Compound	Space group	Functional	Average distance from Ga to its 3 nearest neighbors [Å]
Al3Ga3N5P	P1, #1	hybrid DFT (HSE06)	1.991
Ba3Ga2GeSi	C2/c, #15	DFT (r2SCAN)	2.530